intermetallic CuInSn (P4/nmm) | BEEF-vdW | lowest zone-center optical phonon frequency (negative if imaginary) 54.25 1/cm